Simulation summary

rev-vdW-DF2 gives the Si-terminated (021) surface of C49-TiSi2 containing one S-on-Ti point defect at a depth of 1.3 Å (setting a < c < b, S not retained on the lattice site) (remark: the real surface would probably be partly covered by its own adatoms; metastable, as the impurity lies lower away from the site) a S height above the topmost atoms of the clean surface of 0.71 Å, an off-site displacement of S of 2.14 Å, a shortest S–Si distance of 2.26 Å, a QTAIM charge of S of -1.07 e and a maximum atomic displacement d_max in the host of 0.49 Å.